Within HSE06-D3(BJ)//r2SCAN+rVV10 with a ωB97M-V cluster correction, the reaction SiH(NMe2)3 → SiH(NMe2)2* + NMe2* (dissociative adsorption) on fully dehydroxylated α-quartz SiO₂(0001) surface terminated by siloxane bridges (in-plane supercell area of 1.44 nm²) (remark: r2SCAN+rVV10 missed its lab check on barriers; another bond may react more easily; may be largely strain) is found to have a reverse barrier of 0.12 eV.